Simulation summary

Crystal, Space group, Case, Theory, Computed E_gap [eV]
LaNaO2, R-3m, on the lattice of LaCuO2, B3LYP, 3.41
jadeite (AlNaO₆Si₂), -, +1.5% biaxial strain in the (001) plane, PBE+D3, 5.38
SbScSeTe₂, P2₁/m, -1.5% biaxial strain in the (001) plane, TASK, 1.36
tungsten molybdenum nitride (W₂MoN₃), P-6m2, "-3% uniaxial strain along [1-100], other dimensions held", GGA-PBEsol, 0.00
magnesium cadmium zinc telluride (MgCd₂ZnTe₄), Cm, +4.5% shear strain between [100] and [010], HSE06@PBE, 1.78
Cd₂MgSSe₂, Imm2, -, WC, 1.03
ordered ZnS₀.₇₅Te₀.₂₅, Cm, -, GGA-PBEsol, 0.81
cubic double perovskite Ba₂MgO₆W, -, +1.6% biaxial strain in the (001) plane, GLLB-SC, 4.96